Q: What does LDA give for WAu8 (space group I4/mmm)?
A: The density of electronic states g(E) within roughly 0.2 eV on either side of the Fermi level is 0.553 states/eV per atom.